Computed values

reaction Ti(CH3CH(CH3)O)3(NH)* → Ti(CH3CH(CH3)O)2(NH)* + CH3CH(CH3)O* on N/Ti-terminated TiN(100) | rev-vdW-DF2 | Ti-O distance in the transition state (breaking bond): 3.54 Å | magnitude of the transition state's imaginary frequency (rigid slab): 56 cm-1 | net Bader charge on the adsorbate in the transition state: -1.20 e | zero-point correction to the forward barrier: -0.01 eV